First-principles data

elementary reaction SiCl4* → SiCl3* + Cl* on the Si-terminated (111) surface of C54-phase TiSi2 at a preadsorbed Ti coverage of 17.6 nm⁻², periodic surface cell of 1.36 square nanometres
functional: optB88-vdW//rev-vdW-DF2
remark: the same calculation in rev-vdW-DF2 missed its lab check on clean surfaces' barriers; no saddle, as the path falls straight to the products; a reactant or product has no intact minimum; further bonds break past the saddle
top of the proposed energy profile, with the gas-phase reactant as the zero of energy: -0.68 eV

non-crystalline La2O3, reaction La-O + CH3OH → La-OCH3 + H-O of one molecule with one La-O bond, attack at the La of one LaO7 unit, on a typical 2.48 Å bond whose leaving O is shared by 4 La at 93°, 98° and 103° to it
functional: PBE0-D3(BJ) on r2SCAN+rVV10 geometries
remark: the same calculation in r2SCAN+rVV10 missed its lab check on reaction energies; a learned potential made the glass; other bonds change too; the search is unsure in glasses with a metal; the molecule falls apart with no barrier; the attacked bond doesn't fully break
reaction energy relative to the gas-phase molecule and the pristine glass (negative = exothermic): 0.31 eV

amorphous InGaO_x (In/Ga = 1/2), In atom (bonded to 5 O; 3.48 Å from the defect) at interstitial H (charge -1; as H on metal; nearest metals Ga at 1.6 Å, Ga at 1.8 Å, Ga at 2.9 Å, Ga at 3.1 Å and In at 3.2 Å)
functional: HSE06 on r2SCAN geometries
remark: such values missed their lab check, which had only other elements; a learned potential made the glass; usually not the lowest form at this charge; includes a lasting rearrangement of the glass
¹¹⁵In NMR quadrupolar coupling parameter C_Q: 67 MHz

the aqueous cleavage of the Si-O bond of Si(CH3)(OH)2-OSi(OH)3 (a cluster model of a low-k organosilicate) by H3PO4 with H3O⁺, 3 further explicit waters, etchant at 1 mol/L, its parts already together, associative path
functional: r2SCAN-D4/SMD//B3LYP-D4
remark: this method missed its lab check
Gibbs free energy barrier at 25 °C (largest rise from the reactants or any preceding minimum): 80.7 kJ/mol
log10 of the pseudo-first-order Eyring rate constant per bond in s⁻¹ at 25 °C and 1 mol/L preassociated etchant: -1.3